## (10-10) NaSrAs surface [#189], 13.5-Å-thick slab
WC results
remark: doubtful: it includes the strain energy of another functional's geometry
surface energy: 0.79 J/m2

## (001) tetragonal β-Bi2O3 surface, 11.1-Å-thick slab
PBEsol results
surface energy: 0.58 J/m2

## IrNiSi2 [Pmn21], (100) surface, 5.2 Å film
PET-OMat-S (machine-learned potential) results
surface energy: 1.84 J/m2

## (100) RuB2-type OsB2 surface, 8.6-Å-thick slab
PBE results
remark: doubtful: it includes the strain energy of another functional's geometry
surface energy: 2.45 J/m2

## FeTeS [Pmn21], (100) surface, 5.4 Å film
LDA+U results
remark: doubtful: it includes the strain energy of another functional's geometry
surface energy: 1.40 J/m2

## (10-10) delta2-MoN surface, 5.0-Å-thick slab
LDA results
surface energy: 1.32 J/m2

## LiGaTe2 [R3m], (11-20) surface, 15.4 Å film
SevenNet-l3i5 (machine-learned potential) results
surface energy: 0.12 J/m2

## InGaS3 [R3c], (11-20) surface, 9.5 Å film
PET-OMat-S (machine-learned potential) results
surface energy: 0.23 J/m2

## (10-10) LiCaP surface [#189], 6.0-Å-thick slab
PBEsol results
surface energy: 1.11 J/m2

## (001) fcc Ir surface [#225], 5.8-Å-thick slab
PBEsol results
surface energy: 3.31 J/m2

## (010) TiNbMo2 surface [#44], 6.7-Å-thick slab
MACE-MPA-0 (machine-learned potential) results
surface energy: 2.42 J/m2

## (11-20) CaCuP surface [#194], 8.1-Å-thick slab
SCAN results
remark: doubtful: it includes the strain energy of another functional's geometry
surface energy: 1.18 J/m2